Calculated properties

hexagonal Al2Rh3Ba (P6/mmm) was studied in WC (remark: doubtful: it includes the strain energy of another functional's geometry), where its formation energy equals -0.69 eV atom⁻¹.

Within DFT (PBEsol), RbIrS2 (R3m) is found to have a maximum zone-centre vibrational frequency of the computational cell of 373.0 cm^-1.

monoclinic Te2SeSO8 (Cm) (+3% biaxial strain in the (010) plane, other dimensions held) was studied in HLE16, where its average ε∞ equals 3.927 and its zero-frequency electronic refractive index (directional average) equals 1.982.

Within DFT (PBEsol), GaAl3N4 (C2/m) (-3% biaxial strain in the (001) plane) is found to have a minimum optical phonon frequency ω_min at the Γ point (imaginary modes negative) of 224.0 cm^-1 and a direction-averaged lattice contribution to the thermal conductivity at 300 K with every element isotopically pure of 31.47 W/mK.

Within HSE06 hybrid DFT, cubic BiSnNb6 (Pm-3) is found to have a formation energy of -0.20 eV atom⁻¹.

Within PET-OMat-S (machine-learned potential), orthorhombic Zn3Au2CuPd6 (Cmmm) (at 20 GPa) is found to have a minimum optical phonon frequency ω_min at the Γ point (imaginary modes negative) of 83.69 cm^-1.

cubic AlAg3 (Pm-3m) was studied in r2SCAN meta-GGA, where its volume per atom equals 16.6 Å³/atom.

Within vdW-DF-C09, tetragonal ordered Hf0.5Zr0.5O2 (I-4m2) (-0.75% biaxial strain in the (001) plane) is found to have a volume per atom of 14.0 Å³/atom.

BaP3 (P21/c) was studied in DD-RSH-CAM+SOC, where its calculated Eg equals 2.13 eV.

hexagonal GaZn2Cu (P63/mmc) was studied in DFT (PBEsol), where its formation energy equals -0.02 eV atom⁻¹.

Within DFT (PBEsol), monoclinic V2Mg2O7 (C2/m) (remark: without LO-TO splitting) is found to have a highest optical phonon frequency at Γ of 911 cm^-1.

tetragonal Cu6PtIr (P4/mmm) was studied in PET-MAD-S 1.6 (machine-learned potential), where its volume per atom equals 12.4 Å³/atom.

Within r2SCAN meta-GGA, trigonal K4SeSO6 (P3m1) is found to have a calculated Eg of 4.77 eV.

Within HSE06 hybrid DFT, rhombohedral FeBiO3 (R3c) (-3% biaxial strain in the (0001) plane, other dimensions held) (remark: doubtful: two programs disagree under PBEsol) is found to have a shortest center-to-vertex distance in the O coordination polyhedron of 1.922 angstrom.

Within DFT-LDA, Mg6SSe2Te3 (Pm) is found to have a harmonic mean of the directional hole effective masses of 0.668 mₑ.

Within DFT (PBEsol), triclinic Zn3MgSi4As8 (P1) is found to have a harmonic mean of the directional hole effective masses of 0.201 mₑ, a shear modulus (VRH average) of 37.94 GPa, a Hill Young's modulus EH of 96.65 GPa, a maximum zone-centre vibrational frequency of the computational cell of 406.0 cm^-1, a ΔE_mix vs. Pna21 MgSiAs2 and Pna21 ZnSiAs2 of 7.326 meV atom⁻¹ and a Poisson's ratio from the Hill-averaged bulk and shear moduli of 0.274.